{"compound": "Zr3O2", "space_group": "Cm, #8", "method": "r2SCAN", "crystal density [g cm⁻³]": 6.82, "energy above the lowest-energy combination of other phases [meV per atom]": 23, "E_coh per atom [eV atom⁻¹]": 6.88, "density of states at the Fermi energy [per eV per atom]": 0.21}
{"compound": "Ga2NbTiHf2", "space_group": "P-3m1, #164", "method": "r2SCAN", "volume [Å³ per atom]": 17.9}
{"compound": "Y2C3Sb", "space_group": "P-1", "method": "r²SCAN+rVV10", "magnetic moment [μB per atom]": 0.00}
{"compound": "Fe3NS2", "space_group": "P1, #1", "method": "r2SCAN", "volume [Å³ per atom]": 15.5}